With HISS, we obtain for N-on-O substitutional defect near the amorphous SiO2/amorphous InGaZnO4 heterointerface (within non-crystalline InGaZnO4, 6.5 Å from interface no. 1) (remark: one site in one model; a metastable level in HSE06; the glass itself may hold the carrier; includes a wider rearrangement of the stack; an unsure charge correction; the same calculation in HSE06 missed its lab check) a transition level above valence band of amorphous InGaZnO4 (+4/+3) of 3.45 eV and a transition level above valence band of amorphous InGaZnO4 (+3/+2) of 2.87 eV. With r2SCAN, we obtain for an O vacancy with added SH near the interface of amorphous Al2O3 on amorphous InGaZnO4 (0.2 Å into the amorphous InGaZnO4 from interface 1) (remark: one site in one model; the glass itself may hold the carrier; the passivant doesn't stay bonded at the defect; an unsure charge correction; the same calculation in HSE06 missed its lab check) a transition level above valence band of amorphous InGaZnO4 (+5/+3) of 0.85 eV. With HSE06, we obtain for C_O + F near the interface of amorphous HfO2 on amorphous InGaZnO4 (within non-crystalline InGaZnO4, 0.9 Å from interface no. 1) (remark: one site in one model; a metastable level; the glass itself may hold the carrier; includes a wider rearrangement of the stack; this method missed its lab check) a transition level above valence band of amorphous InGaZnO4 (+2/+1) of 2.52 eV.